Simulation summary

Q: What does r²SCAN give for Si on N's site in Ta5N6 (space group P63/mcm)?
A: The q_Bader(Si) is 0.53 e, the magnetic moment on the Si atom is 0 Bohr magnetons, the V_rel is 6.5 Å^3 and the nearest Si–N separation is 1.73 Å.

Task: estimate the ωB97M-V//ωB97X-D3(BJ) result for the reactant complex of the gas-phase reaction MoO2Br2 + Si(NH2)4 → MoO2(NH2)Br + SiBr(NH2)3 (singlet; second reactant: a molecular model of an amino group; surface modeled: silicon nitride) (remark: not checked against measurements).
Answer: H_rel (298 K, separated reactants as zero) -110.2 kJ mol⁻¹